Calculated properties

Formula  Space group  Functional  Magnetization M [μB/atom]
Sr2AgAuGe2  P-6m2, #187  DFT-PBE  0.09
Ag2IF·H2O  P2_1, #4  r2SCAN+D4  0.00
MgAlSi  Pnma, #62  DFT-PBE  0.00
Zn3SiO5  C2, #5  DFT (r2SCAN)  0.00
RhGa3  P4_2/mnm, #136  DFT (r2SCAN)  0.00
Be2BP5O16  P2, #3  r2SCAN+rVV10  0.00
KH2Cl3  Imm2, #44  r2SCAN+rVV10  0.00
CdHfF6  Fm-3m, #225  DFT (r2SCAN)  0.00
Hf2TiPb  I4/mmm  DFT (r2SCAN)  0.00
BaAu4  Cmcm, #63  DFT-PBE  0.00
CsInBr2Cl  I4/mmm, #139  r2SCAN+rVV10  0.00
RbGeIO6  P312, #149  DFT (r2SCAN)  0.00